Simulation summary

Calculations on Cs2InGaBr6 [Fm-3m] with r2SCAN+rVV10 yield a computed energy band gap of 1.00 eV. Calculations on Sr2GaIrO6 [#14] with HSE06 hybrid DFT yield a computed energy band gap of 1.36 eV. With r2SCAN meta-GGA, we obtain for La12Fe6Bi [#204] a computed energy band gap of 0.00 eV. With r2SCAN meta-GGA, we obtain for Y6CP2Te3 [C2/m] a computed energy band gap of 0.00 eV.